{"formula": "ordered CuS0.5Te0.5", "sg": "No. 160", "xc": "PET-MAD-S 1.6 (machine-learned potential)", "elastic stiffness c44 [GPa]": 15.06, "isotropic Poisson ratio (VRH)": 0.403, "longitudinal sound speed in the polycrystalline material [km/s]": 4.041, "polycrystalline shear wave velocity [km/s]": 1.629, "θ_D from elastic constants [K]": 200.1}
{"formula": "Zn6SSeTe4", "sg": "No. 156", "xc": "Stillinger-Weber (force field)", "elastic stiffness c44 [GPa]": 24.74, "isotropic Poisson ratio (VRH)": 0.326, "longitudinal sound speed in the polycrystalline material [km/s]": 4.617, "polycrystalline shear wave velocity [km/s]": 2.348, "θ_D from elastic constants [K]": 264.5}
{"formula": "Cs2LaAgBr6", "sg": "Fm-3m", "xc": "DFT (PBEsol)", "elastic stiffness c44 [GPa]": 5.91, "isotropic Poisson ratio (VRH)": 0.361, "longitudinal sound speed in the polycrystalline material [km/s]": 2.776, "polycrystalline shear wave velocity [km/s]": 1.295, "θ_D from elastic constants [K]": 131.0}
{"formula": "Zr3Co2In3", "sg": "No. 189", "xc": "MACE-MPA-0 (machine-learned potential)", "elastic stiffness c44 [GPa]": 60.12, "isotropic Poisson ratio (VRH)": 0.301, "longitudinal sound speed in the polycrystalline material [km/s]": 4.713, "polycrystalline shear wave velocity [km/s]": 2.516, "θ_D from elastic constants [K]": 313.3}
{"formula": "BaSrAu2P2", "sg": "No. 164", "xc": "DFT (PBEsol)", "elastic stiffness c44 [GPa]": 34.31, "isotropic Poisson ratio (VRH)": 0.263, "longitudinal sound speed in the polycrystalline material [km/s]": 3.876, "polycrystalline shear wave velocity [km/s]": 2.199, "θ_D from elastic constants [K]": 253.8}
{"formula": "LaIrAl", "sg": "No. 189", "xc": "SevenNet-0 (machine-learned potential)", "elastic stiffness c44 [GPa]": 23.28, "isotropic Poisson ratio (VRH)": 0.409, "longitudinal sound speed in the polycrystalline material [km/s]": 3.799, "polycrystalline shear wave velocity [km/s]": 1.493, "θ_D from elastic constants [K]": 182.2}
{"formula": "Ni5In", "sg": "No. 189", "xc": "r2SCAN meta-GGA", "remark": "doubtful", "elastic stiffness c44 [GPa]": 57.09, "isotropic Poisson ratio (VRH)": 0.346, "longitudinal sound speed in the polycrystalline material [km/s]": 5.178, "polycrystalline shear wave velocity [km/s]": 2.514, "θ_D from elastic constants [K]": 367.5}
{"formula": "Pb4CoCuAg2N2", "sg": "I4/mmm", "xc": "SevenNet-l3i5 (machine-learned potential)", "elastic stiffness c44 [GPa]": 1.25, "isotropic Poisson ratio (VRH)": 0.415}
{"formula": "NbRuCuAl", "sg": "No. 216", "xc": "DFT-LDA", "elastic stiffness c44 [GPa]": 83.36, "isotropic Poisson ratio (VRH)": 0.404, "longitudinal sound speed in the polycrystalline material [km/s]": 5.667, "polycrystalline shear wave velocity [km/s]": 2.276, "θ_D from elastic constants [K]": 319.3}
{"formula": "Sc3PtIn2", "sg": "P4/mmm", "xc": "MACE-MPA-0 (machine-learned potential)", "elastic stiffness c44 [GPa]": 51.86, "isotropic Poisson ratio (VRH)": 0.319, "longitudinal sound speed in the polycrystalline material [km/s]": 3.882, "polycrystalline shear wave velocity [km/s]": 2.003, "θ_D from elastic constants [K]": 241.3}
{"formula": "MgCoGa", "sg": "No. 107", "xc": "SevenNet-0 (machine-learned potential)", "remark": "doubtful: it relaxed to a cell whose proportions differ from the given one's by over 8%", "elastic stiffness c44 [GPa]": 31.01, "isotropic Poisson ratio (VRH)": 0.360, "longitudinal sound speed in the polycrystalline material [km/s]": 4.713, "polycrystalline shear wave velocity [km/s]": 2.204, "θ_D from elastic constants [K]": 301.2}
{"formula": "Ba2YAgO4", "sg": "No. 123", "xc": "vdW-DF3-opt1", "elastic stiffness c44 [GPa]": -51.64}